Task: estimate the LDA result for a neutral Nb vacancy in BNbO4 (I41/amd) (36-atom cell, from the pure elements) (remark: doubtful: it includes the strain energy of another functional's geometry).
Answer: defect formation energy 18.1 eV

Q: What does MACE-MPA-0+D3(BJ) (machine-learned potential) give for the point defect Pb$_\text{Ge}^{×}$ in lead metagermanate (R-3c) (supercell size: 40 atoms, reference: pure elements)?
A: The defect formation energy is 2.9 eV.